Crystal & Space group & Case & Functional & Remark & Result \\
\hline
Al-substituted Ge dangling-bond site (two Ge and one O back-bonds) near the GeO$_2$/Ge(001) interface & - & at a depth of 0.8 Å in the Ge from interface 1 & HISS & one site in one model; the defect moves or rebonds away from this site; the same calculation in HSE06 missed its lab check & -1/-2 trap level above the germanium valence band edge 0.19 eV \\
zirconium diboride & #191 & O at a vacancy trap on the B sublattice & r2SCAN+rVV10 on rescaled r2SCAN geometries & not checked against measurements & base-10 logarithm of the number of vacancies per host atom needed to bind half of the oxygen atoms at 100 °C -43.2; base-10 logarithm of the number of vacancies per host atom needed to bind half of the oxygen atoms at 400 °C -24.2; base-10 logarithm of the number of vacancies per host atom needed to bind half of the oxygen atoms at 800 °C -15.3 \\
clean anatase TiO$_2$(101) & - & reaction Ti(CH3COO)2* + CH3COOH(g) → Ti(CH3COO)3* + H* (on O) at a top Ti atom (originally bonded to 5 O), surface unit cell of 1.55 nm² & r2SCAN+rVV10 & not checked against measurements; a state may be metastable & energy of reaction for ligand uptake -1.15 eV \\
wurtzite aluminum nitride & - & Mg-Ti pair (Mg$_{Al}$–Ti$_{Al}$), charge -1, spin 1/2, about Cs symmetry, nucleus: Ti with 4 N at 1.90 to 2.09 Å, part of the defect and with the most spin & DD-PBE0 on HSE06 geometries & transition-metal guests' couplings missed their lab check; much of the isotropic part may be the PAW potential's error; the orbital term is left out, and may be large & ⁴⁷Ti Fermi contact term a$_{iso}$ 37.7 MHz \\
wurtzite gallium nitride & #186 & Ca-In pair (Ca$_{Ga}$–In$_{Ga}$), charge +1, spin 1, about Cs symmetry, nucleus: Ga with 4 N at 1.91 to 1.99 Å, 1.99 Å from the atom with the most spin, mean of 2 alike & PBEsol on HSE06 geometries & the isotropic part lacks core polarization & ⁶⁹Ga isotropic hyperfine coupling -27.9 MHz; Ga-69 dipolar hyperfine constant A$_{dip}$ (A∥ = A$_{iso}$ + 2A_dip) 0.76 MHz \\
Ru(0001) with hcp-site O at one-quarter-monolayer coverage in a (2×2) arrangement & - & band of the bend of CH bonded to two C and Ru (mixed with the skeletal bend at CH bonded to two C and Ru; the 4th highest in wavenumber of 5 such; 11 modes per cell) at the reacting site after the step RuCp2 → C10H9Ru* + H* (RuCp2 dissociates at a C-H bond of a ring), 1.0 nm² supercell & rev-vdW-DF2 & not checked against measurements; the product may have lower forms & IR intensity per cell with the field normal to the surface 6.8 km/mol \\
ZrHBr3* + H* → ZrBr3* + H2* on Al-terminated D0₂₃-ZrAl3(110) & - & - & r2SCAN+rVV10//rev-vdW-DF2 & this method puts whole depositions too far uphill & energy change of the surface reaction, each species adsorbed on its own 1.19 eV \\
decomposition of adsorbed CHN(C)CHCHN to adsorbed CHCHN and adsorbed CHNC on Co/Si-terminated CoSi$_2$(110) & - & - & r2SCAN+rVV10//rev-vdW-DF2 & the same calculation in rev-vdW-DF2 missed its lab check; the surface itself rearranges; the barrier may be far too high, as the path may not begin at the reactant's lowest pose & activation barrier relative to the adsorbed reactant 0.76 eV \\
a-InGaZnO (In:Ga:Zn = 1:3:6) & - & O atom (neighbours Zn at 1.89 Å (which has 3 O), Zn at 1.99 Å (5 O), Zn at 2.00 Å (4 O), In at 2.23 Å (5 O)), defect-free, melt-quenched sample 5, broadened by 1 eV, energy scale aligned to the experimental peak of ZnO & LAK with a full core hole on r2SCAN geometries & such values missed their lab check; a learned potential made the glass & O K-edge absorption threshold (taken at a cross-section of 0.25 Mb) 531.76 eV; O K-edge XAS centroid (528–548 eV) 538.44 eV; O K-edge XANES peak energy (peak 1 of 3) 532.8 eV; O K-edge absorption peak energy (2nd of 3 peaks) 535.5 eV; position of the 3rd of 3 oxygen K-edge X-ray absorption peaks 538.6 eV \\
zinc-blende-type Al$_{0.67}$Sc$_{0.33}$N alloyed with Ca and Hf at cation fractions of 4.17% and 4.17%, respectively & - & 0 GPa, Al$_{28}$Sc$_{16}$Hf$_2$Ca$_2$N$_{48}$ quasirandom supercell, single configuration & r²SCAN & not checked against measurements & unit-cell dimension a 4.595 Å \\
Cl-terminated Ge(001)-(2×1) & - & reaction GeCl2(g) + Cl* → GeCl3* (insertion in a surface bond) at a surface Ge atom, surface cell area 2.56 nm² & ωB97M-V//r2SCAN+rVV10 & not checked against measurements & pre-reaction adsorption energy, negative when bound -0.35 eV; energy of reaction, from isolated reactants to product -0.81 eV \\
diamond cubic Si & Fd-3m & In on Si's site next to Se on Si's site, charge 0, spin 1/2, about C3v symmetry, nucleus: Si with 4 Si at 2.35 to 2.36 Å, 3.86 Å from the atom with the most spin, mean of 3 alike & r2SCAN on HSE06 geometries & probably depends on the cell's size; the isotropic part lacks core polarization & ²⁹Si a$_{iso}$ -13.9 MHz; A$_{dip}$(²⁹Si) (A∥ = A$_{iso}$ + 2A_dip) -0.79 MHz \\
non-crystalline Si$_2$N$_2$O & - & reaction Si-O + H2S → Si-SH + H-O of one molecule with one Si-O bond, average of 3 typical bonds & r2SCAN+rVV10 & barely checked against measurements; a learned potential made the glass; probably about 0.2 eV too low, to judge by coupled cluster on molecules; at some sites the attacked bond doesn't fully break; includes the molecule's move from another atom, where it may react more easily; at some sites a higher saddle may lie on the way & reaction barrier measured from the molecule's most stable state beside the bond 2.27 eV \\
boron nitride & #216 & knocked-on boron atom, PKA coordinated by 4 N, 184-atom supercell, 0 K, recoil about 3° off [110] and 38° from the direction to a bonded neighbor, impact parameter 0.1 Å with the B atom 2.5 Å ahead, single trajectory, PKA energy 27.1 eV & RPBE on r2SCAN geometries & not checked against measurements & stored defect energy after relaxation 14.09 eV \\
gaseous GeH2(iPr) & - & name: dihydrido(isopropyl)germanium & binary-encounter-Bethe (BEB) theory on Hartree-Fock orbitals with an ωB97M-V threshold & this method missed its lab check & maximum total electron-impact ionization cross section 12.5 Å² \\
a single W adatom on Ag(100) & - & - & r2SCAN+rVV10 & - & nearest-neighbour distance to Ag at the saddle point for the most facile hop 2.68 Å; height h at the TS of the most favorable hop, above the top atom of the clean surface 2.11 Å; net Bader charge at the saddle point of the lowest-energy hopping path 0.21 e; Hirshfeld spin moment (absolute value) of the diffusing adatom at the top of the lowest hopping barrier 4.55 μ_B \\
BiSbTe$_3$ & #10 & Te-site Cl, ordered alloy, 1e site, 2 Sb + 4 Bi neighbours at a mean 3.23 Å, pure elements as reservoirs & r2SCAN+rVV10 with HSE06 band edges & an unsure finite-size correction; not checked against measurements & formation energy with the Fermi level at midgap -1.02 eV; ground-state defect charge for E$_F$ − E$_V$ = E$_g$/2 1 e \\
TiTaN$_2$ & #141 & Sb diffusing by the vacancy mechanism, ordered alloy, substitutional on the N site, paired with a N vacancy & RPBE on r2SCAN geometries & not checked against measurements & impurity–vacancy binding energy (positive if attractive) 0.76 eV \\
OH-terminated α-quartz SiO$_2$(0001) (geminal silanols, 9.7 OH/nm²) & - & etch step (*O)SiF3 + CH3F(g) → *OCH3 + SiF4(g) (CH3F breaking the last Si-O back bond; once the site has reacted with 1 HF), 1.44 nm² supercell & RPBE//r2SCAN+rVV10 & not checked against measurements; other bonds change too & E$_{rxn}$ (non-interacting products minus non-interacting reactants) -0.05 eV; reaction energy from separated reactants to adsorbed products 0.04 eV \\
amorphous In-Ga oxide (In:Ga = 1:1) & - & O atom (neighbours In at 2.06 Å (which has 5 O), In at 2.06 Å (5 O), In at 2.11 Å (6 O); 2.77 Å from the defect) at an O vacancy (charge 0; the missing O was bonded to 3 In and 1 Ga; nearest metals Ga at 1.5 Å, In at 2.0 Å, In at 2.4 Å, In at 2.5 Å and Ga at 3.5 Å) & r2SCAN with a full core hole & such values missed their lab check; a learned potential made the glass & O K-edge absorption onset shift relative to the same atom without the defect -0.01 eV; defect-induced shift of the same atom's O K-edge absorption centroid -0.05 eV \\
H$_2$* + F* → HF* + H* over Rh(111) at an F precoverage of 11.9 per nm² & - & 1.01 nm² surface supercell & harmonic transition-state theory on rev-vdW-DF2 & this method missed its lab check on clean surfaces' barriers & log₁₀(k$_1$/s⁻¹), forward step, per site with θ = 1 for each adsorbed reactant, T = 200 °C 10.2; log₁₀(k$_1$/s⁻¹), forward step, per site with θ = 1 for each adsorbed reactant, T = 300 °C 10.6; log₁₀(k$_1$/s⁻¹), forward step, per site with θ = 1 for each adsorbed reactant, T = 400 °C 10.8 \\
aqueous species Ge(C$_9$H$_6$NO)(OH)$_4$⁻ & - & octahedral, singlet, ligand bound by 1 phenolic O and 1 ring N; ligand, in any protonation state: 8-hydroxyquinolinate & ωB97M-V/SMD//B3LYP-D4 with no outer waters & - & intrinsic atomic orbital (IAO) charge of the Ge atom 1.64 e; intrinsic atomic orbital charge on the 8-hydroxyquinolinate ligand -0.39 e; mean IAO fragment charge per hydroxido ligand -0.56 e; IAO charge on the most positive H 0.384 e \\
monoclinic hafnium oxide & #14 & F-Ti pair (F$_{O}$–Ti$_{Hf}$), charge 0, spin 1/2, on the O site with 3 Hf at a mean 2.08 Å, about C1 symmetry, nucleus: Ti with 6 O at 2.00 to 2.32 Å and 1 F at 2.21 Å, part of the defect and with the most spin & DD-PBE0 on HSE06 geometries & transition-metal guests' couplings missed their lab check; the orbital term is left out, and may be large & axial component of the ⁴⁷Ti hyperfine tensor, (A∥ − a$_{iso}$)/2 18.1 MHz \\
α-Al2O3 & R-3c & C on Al's site next to Si on Al's site, charge -1, C1 symmetry, local vibrational mode: the 5th highest of 5, mostly of atoms other than the defect's C and Si & r²SCAN & its lab check passed, but had no case like this; may lie within the host's longitudinal optical band & harmonic vibrational frequency shift on substituting ¹³C for the defect's ¹²C -1.2 1/cm; change in harmonic wavenumber when the defect's silicon-28 atom is replaced by silicon-30 -1.1 1/cm \\
atomic N adsorbed on GaAs(100)-(2×2), ending in As dimers with one H each & - & adsorbate surface density 0.78 × 10¹⁸ m⁻² & HSE06-D3//r2SCAN+rVV10 & not checked against measurements; at best metastable, as a reacted form is lower in r2SCAN+rVV10; a bond of the surface opens & electronic adsorption energy ΔE$_{ads}$, exothermic negative -3.66 eV; E$_{ad}$ referenced to 0.5 N$_2$ 1.24 eV \\
rutile GeO2 & P42/mnm & Ni on Ge's site, charge -2, spin 1, about D2h symmetry, nucleus: Ge with 6 O at 1.81 to 1.93 Å, 2.84 Å from the atom with the most spin, mean of 2 alike & r2SCAN on HSE06 geometries & - & C$_Q$(⁷³Ge) -28.6 MHz; local spin population from Voronoi analysis 0.000 electrons \\
single Mn atom adsorbed at a close-packed step of Ir(100) & - & - & RPBE & - & E(step foot) − E(terrace) -0.257 eV \\
bare InP(110) & - & recoil ejection of P from the surface, kick 25° from the outward normal at a random open azimuth to the P atom, which has 3 P-In bonds to the surface and lies 0.01 Å below the highest atom, 1.47 nm² cell at 0 K, one trajectory after a recoil of 7.278 eV & r2SCAN molecular dynamics & - & m(P) within the atomic spheres at t = 109.46 fs 1.16 μ_B \\
first transition state of the OH⁻ (with N(CH$_3$)$_4$⁺) cleavage of the Si-N bond in Si(CH$_3$)$_2$(NH$_2$)-NHSiH$_3$, a cluster model of SiCN, in water & - & 3 further explicit waters, etchant at 1 mol/L, its parts already together, associative path; at this point: Si-O forms & B3LYP-D4/C-PCM & - & distance between the central Si and the leaving N 1.755 Å; magnitude of the imaginary wavenumber 130 1/cm; bond-forming Si–O distance 2.262 Å; angle of the bond being formed to the leaving-group bond 80 degrees \\
rhombohedral lanthanum aluminate & - & Al-site Cu, net spin moment: 1 μB for charge +1, 2 μB for charge 0 & HSE & from an extrapolated curve; such barriers missed their lab check, and real ones can be far lower & classical h⁺ capture barrier (CCD curve crossing, q$_{initial}$ = 0) 0.11 eV; Marcus-theory energy barrier to hole capture, initial charge 0 0.13 eV \\
amorphous Ga-Zn oxide (Ga:Zn = 2:1) & - & Ga atom (bonded to 4 O; 4.00 Å from the defect) at an O vacancy holding two H (charge 0; as two H on metals; the missing O was bonded to 2 Ga and 2 Zn; nearest metals Ga at 2.2 Å, Ga at 2.4 Å, Zn at 2.5 Å, Zn at 2.6 Å and Ga at 3.6 Å) & HSE06 on r2SCAN geometries & such values missed their lab check; a learned potential made the glass; the sign means little, as η is near 1 & ⁷¹Ga quadrupole coupling constant (C_Q) 11.7 MHz \\
gas-phase dissociative electron attachment e⁻ + GeH3(hmds) → GeH2(hmds)⁻ + H & - & hmds: bis(trimethylsilyl)amido & r2SCAN-D4//ωB97X-D3(BJ) & not checked against measurements & thermochemical threshold at 0 K 1.45 eV \\